DFT results

With r²SCAN+U, we obtain for FeLiGeO4 (Imma, No. 74) a formation enthalpy of -1.95 eV/atom.